1. ScHf2Zr4 (space group #166), (10-11) surface plane, 8.2 Å film: DFT-HSE06 theoretical band gap 0.00 eV
2. KTlSe2 (space group #140), neutral neon in an interstitial position (Ne(i)), 32-atom cell, from the pure elements: r2SCAN+D3(BJ) defect formation energy 1.35 eV
3. CaSb (space group P63/mmc), (10-10) surface, 4.1 Å film: HISS (remark: doubtful: it includes the strain energy of another functional's geometry) surface energy 0.57 J/m²
4. ordered Mg0.75Zn0.25O (space group #44), (100) surface plane, 5.2 Å film: vdW-DF-C09 (remark: doubtful: it includes the strain energy of another functional's geometry) surface energy 1.49 J/m²
5. Li5NbO5 (space group #15), neutral niobium antisite on the lithium site (Nb(Li)) (site 1 of 3), 44-atom cell: DFT-PBEsol (remark: doubtful: the moment doesn't fit the electron count, so bands are partly filled on this k-mesh) net spin moment of the cell 1.833 μB, largest spin moment on one atom 0.651 μB
6. Ti2NbSb, (110) thin film, about 10 Å thick (on the ordered crystal's own axes), with Bi for the outermost Sb: HSEsol theoretical band gap 0.00 eV
7. MgRu2Al3 (space group #123), magnesium-site calcium (Ca(Mg)), 1 in 9: DFT-r2SCAN lattice constant a 3.074 Å, lattice constant c 9.486 Å, mean distance from the doped site to its 14 nearest neighbours 3.056 Å, change in volume per atom 1.444 %
8. Mg2ScZn (space group #139), (100) surface plane, 11.3 Å film: DFT-PBEsol surface energy 1.17 J/m²
9. Y2Ir3PdGa4 (space group #21), iridium-site cobalt (Co(Ir)) (4-fold site), 1 in 9: DFT-PBEsol substitution energy 0.75 eV
10. Ca2Pd2Ga (space group C2/c): PET-MAD-S 1.6 (machine-learned potential) energy of formation -0.80 eV per atom
11. SnPt4S7Se3 (space group #156), platinum-site bismuth (Bi(Pt)) (site 3 of 4), 1 in 12: r2SCAN+D3(BJ) lattice constant a 3.638 Å, lattice constant c 27.11 Å, mean distance from the doped site to its 6 nearest neighbours 2.684 Å, change in volume per atom 3.102 %
12. LiLa2AuO2Te2 (space group #115): DFT-r2SCAN lattice constant a 4.239 Å, lattice constant c 9.693 Å
13. ordered In0.5Ga0.5Se (space group #12), two-dimensional structure, 1 layer: r2SCAN+D3(BJ) theoretical smallest direct gap 2.251 eV
14. Hf6NiTe2 (space group #157), neutral nickel antisite on the hafnium site (Ni(Hf)) (14-fold site), 27-atom cell: DFT-r2SCAN density of states within about 0.4 eV of the Fermi level 0.573 states/eV per atom
15. CdI2-type silicon(IV) sulfide (space group #164), silicon-site molybdenum (Mo(Si)), 1 in 9: rVV10 theoretical gap between filled and empty levels 0.000 eV
16. Ru6CoAg (space group #123), cobalt-site gold (Au(Co)), 1 in 4: LDA (VWN) density of states within about 0.4 eV of the Fermi level 1.363 states/eV per atom